formula & space group & system & theory & remark & result \\
\hline
Ni & Fm-3m & Mg migration by the vacancy mechanism, path: the lowest for long-range travel, on Ni's site, paired with a vacancy of Ni & RPBE & this method missed its lab check & migration volume ΔV$_{m}$ = ∂E$_{m}$/∂P 1.8 Å3; strain derivative of the migration barrier for biaxial strain in the (111) plane (tensile positive), minimum over orientations -37 meV/%; biaxial strain sensitivity of the activation energy for migration, (111) plane, tension positive, signed maximum over orientations -21 meV/%; min. dE_m/dε over orientations (uniaxial stress ∥ [100], tensile ε > 0) -80 meV/%; max. dE_m/dε over orientations (uniaxial stress ∥ [100], tensile ε > 0) 47 meV/% \\
rhombohedral lanthanum aluminate & R$\bar{3}$c & migration of the As interstitial, path: the lowest for long-range travel, charge -1 & DFT (r2SCAN) & rough, as the host's stress is far from linear; depends on the cell's size; a rival form or path lies close; not checked against measurements & migration volume ΔV$_{m}$ = ∂E$_{m}$/∂P 7.5 Å3; slope of migration energy vs. tensile biaxial strain in the (001) plane -114 meV/%; min. dE_m/dε over orientations (uniaxial stress ∥ [100], tensile ε > 0) -136 meV/%; max. dE_m/dε over orientations (uniaxial stress ∥ [100], tensile ε > 0) 32 meV/% \\
wurtzite BeO & P63mc & Sb migration by the interstitial mechanism, path: the lowest for long-range travel within one plane, charge -1 & DFT (r2SCAN) & a rival form or path lies close; not checked against measurements & migration volume ΔV$_{m}$ = ∂E$_{m}$/∂P 1.8 Å3; slope of migration energy vs. tensile biaxial strain in the (001) plane 146 meV/%; min. dE_m/dε over orientations (uniaxial stress ∥ [100], tensile ε > 0) 3 meV/%; max. dE_m/dε over orientations (uniaxial stress ∥ [100], tensile ε > 0) 110 meV/% \\